Computed values

Crystal & Space group & Method & Remark & Result \\
\hline
Pt1 S6 Sn1 Ti1 & P3m1, trigonal & r²SCAN & - & hole mass (harmonic mean over directions) 1.459 m_e \\
TiNbFe & Imma & LDA & - & density of states within about 0.2 eV of the Fermi level 0.957 states/eV per atom \\
half-Heusler MgNiSb & F-43m, cubic & HSE06 & doubtful: it includes the strain energy of another functional's geometry & formation energy -0.49 eV/atom \\
Ba2 O3 Sr1 & P-3m1, trigonal & rigid-ion Morse (force field) & - & bulk modulus 63 GPa \\